formula; method; DOS within ~0.2 eV of EF [states/eV per atom]
cubic Laves phase Pd2Sr; DFT-PBEsol; 0.488